DFT results

formula; space group; case; method; strain perpendicular to the (112̄0) plane [%]
InZnCe; P6₃/mmc, no. 194; +2.25% biaxial strain in the (11-20) plane; PBEsol; -1.327